DFT results

| crystal | symmetry | case | theory | remark | result |
|---|---|---|---|---|---|
| Nd3Cu4Ge4 | #71 | - | r²SCAN | - | cell volume per atom 18.8 Å³/atom |
| MnPt15Sc16O56 | #166 | - | r²SCAN | - | ρ 8.00 g/cm3; energy above the convex hull of competing phases 3 meV per atom; E_coh per atom 5.74 eV per atom |
| 211 MAX phase Zr2AlC(0001) | - | - | r²SCAN | on the Zr side of (0001), next to Zr | dissociative chemisorption energy of H2 with fragments on neighbouring sites at the r²SCAN level -2.57 eV |
| In2Se2S | #109 | - | HSE | - | calculated band gap 2.35 eV |
| Ga2Al4O9 | #12 | - | r²SCAN | - | ρ 4.48 g/cm3; energy above the convex hull of competing phases 10 meV per atom; E_coh per atom 5.93 eV per atom |
| Ta2Cr3Si(10-10) | #194 | slab: large | r²SCAN | - | O adsorption energy (r2SCAN) -3.051 eV |
| beta-Gd2B4O9 | - | - | an estimate of Ce³⁺'s light (r2SCAN+U ΔSCF and a learned potential's force constants, scaled to measurement) | - | predicted energy of the 5d–4f luminescence of Ce³⁺ 3.67 eV |
| AgHg2GaS4 | #82 | spin polarisation off | r2SCAN+rVV10 | - | calculated band gap 0.46 eV |